{"formula": "zinc-blende boron phosphide", "sg": "F-43m", "case": "silver at an interstitial site", "xc": "r²SCAN", "Bader charge on Ag for defect charge state q = +1 [e]": 0.23}
{"formula": "cubic Ga3AlP4", "sg": "P-43m", "case": "silver dopant on a gallium site, alloy with an ordered atomic arrangement", "xc": "r²SCAN", "remark": "this charge state isn't settled", "Bader charge on Ag for defect charge state q = 0 [e]": 0.18}
{"formula": "ferroelectric lithium niobate", "case": "silver dopant on a lithium site", "xc": "r²SCAN", "remark": "this charge state isn't settled", "Bader charge on Ag for defect charge state q = +2 [e]": 1.25, "Bader charge on Ag for defect charge state q = -1 [e]": 0.68}
{"formula": "tetragonal InAlP2", "sg": "P-4m2", "case": "silver dopant on an aluminum site", "xc": "r²SCAN", "Bader charge on Ag for defect charge state q = -2 [e]": 0.14}
{"formula": "cubic calcium fluoride", "case": "silver at an interstitial site", "xc": "r²SCAN", "remark": "this charge state isn't settled", "Bader charge on Ag for defect charge state q = +3 [e]": 1.42}